| Formula | Method | Remark | Result |
|---|---|---|---|
| lone Ag ad-atom directly on GaN(10-10), with no layer in between | r2SCAN+rVV10 | - | dTS(ad–N), shortest, lowest-barrier hop 2.64 Å; saddle-point height over the outermost atom of the clean surface, lowest-energy hopping path 1.55 Å; Bader charge at the transition state of the lowest-barrier hop 0.16 e; adatom spin moment magnitude (Hirshfeld) at the lowest-barrier hopping saddle point 0.39 μ_B |
| lone C ad-atom directly on TiN(100), with no layer in between | r2SCAN+rVV10 | - | dTS(ad–N), shortest, lowest-barrier hop 1.68 Å; saddle-point height over the outermost atom of the clean surface, lowest-energy hopping path 1.02 Å; Bader charge at the transition state of the lowest-barrier hop -0.38 e; adatom spin moment magnitude (Hirshfeld) at the lowest-barrier hopping saddle point 0.00 μ_B |
| a single Ru adatom on Cu(111) with a quarter monolayer of N | r2SCAN+rVV10 | the adatom is metastable, as it's lower once it enters or rearranges the surface; the added element's arrangement is assumed | d(ad–N), shortest, most stable site 1.80 Å; zad − z_top(clean) at the lowest-energy site 1.09 Å; Bader charge at the lowest-energy site 1.25 e; unsigned Hirshfeld spin moment of the adatom in its ground-state adsorption site 0.57 μ_B |
| one Cu adatom on 0.25 ML N/Rh(111) | DFT-PBEsol | the added element's arrangement is assumed | d(ad–N), shortest, most stable site 1.89 Å; zad − z_top(clean) at the lowest-energy site 0.88 Å; Bader charge at the lowest-energy site 0.46 e; unsigned Hirshfeld spin moment of the adatom in its ground-state adsorption site 0.00 μ_B |
| a single Cu adatom on monolayer h-BN | r2SCAN+rVV10 | - | d(ad–N), shortest, most stable site 2.10 Å; zad − z_top(clean) at the lowest-energy site 2.17 Å; Bader charge at the lowest-energy site 0.01 e; unsigned Hirshfeld spin moment of the adatom in its ground-state adsorption site 0.82 μ_B |
| one Mo adatom on 0.25 ML N/Ru(0001) | DFT-PBEsol | the added element's arrangement is assumed | d(ad–N), shortest, most stable site 1.89 Å; zad − z_top(clean) at the lowest-energy site 0.84 Å; Bader charge at the lowest-energy site 0.80 e; unsigned Hirshfeld spin moment of the adatom in its ground-state adsorption site 0.00 μ_B |
| lone Ag ad-atom directly on AlN(10-10), with no layer in between | r2SCAN+rVV10 | - | d(ad–N), shortest, most stable site 2.23 Å; zad − z_top(clean) at the lowest-energy site 1.79 Å; Bader charge at the lowest-energy site -0.13 e; unsigned Hirshfeld spin moment of the adatom in its ground-state adsorption site 0.52 μ_B |
| isolated Au adatom on clean β-Si3N4(0001) | r2SCAN+rVV10 | the surface is metastable, as it has a lower form | d(ad–N), shortest, most stable site 2.17 Å; zad − z_top(clean) at the lowest-energy site 1.24 Å; Bader charge at the lowest-energy site -0.19 e; unsigned Hirshfeld spin moment of the adatom in its ground-state adsorption site 0.55 μ_B |
| isolated Co adatom on clean β-Mo2N(001) | rev-vdW-DF2 | - | dTS(ad–N), shortest, lowest-barrier hop 2.23 Å; saddle-point height over the outermost atom of the clean surface, lowest-energy hopping path 1.41 Å; Bader charge at the transition state of the lowest-barrier hop -0.09 e; adatom spin moment magnitude (Hirshfeld) at the lowest-barrier hopping saddle point 1.31 μ_B |
| single Si adatom on θ-TaN(0001), with a full layer of NH in the places of the next N | rev-vdW-DF2 | an idealized termination | d(ad–N), shortest, most stable site 1.87 Å; zad − z_top(clean) at the lowest-energy site 0.16 Å; Bader charge at the lowest-energy site 1.62 e; unsigned Hirshfeld spin moment of the adatom in its ground-state adsorption site 0.00 μ_B |